First-principles data

paraelectric hexagonal YGaO<sub>3</sub> by SevenNet-l3i5 (machine-learned potential) -> volume 12.8 Å³/atom